Simulation summary

pyrite-type PbO$_2$ by HISS+SOC => calculated bandgap energy 0.88 eV [measured: PbO2 (β, P42/mnm): optical gap 1.7 eV]
Sr2LuWO6 (C2/m) by HISS => calculated bandgap energy 0.00 eV
orthorhombic SrCaPt$_2$Ge$_6$ (Amm2) by PBEsol => calculated bandgap energy 0.00 eV
rhombohedral Li$_2$HfCl$_6$ (R-3) by HSE12s => calculated bandgap energy 5.66 eV
monoclinic Ag$_2$Ga$_2$S$_3$Te (C2), +3% equibiaxial strain in (001) by LDA => calculated bandgap energy 0.42 eV
orthorhombic NiB (Cmcm), uniaxial strain ε = -3% along [010] by PBEsol => calculated bandgap energy 0.00 eV [measured: unstrained NiB (Cmcm): band gap 0 eV (metallic, no gap)]
trigonal Pb$_2$NiF$_6$ (P-3) by SCAN0 => calculated bandgap energy 6.85 eV
Cu2O (Pn-3m), +1% biaxial strain in the (110) plane by HSE06 => calculated bandgap energy 2.03 eV [measured: unstrained Cu2O (Pn-3m): band gap 2.2 eV (0 K)]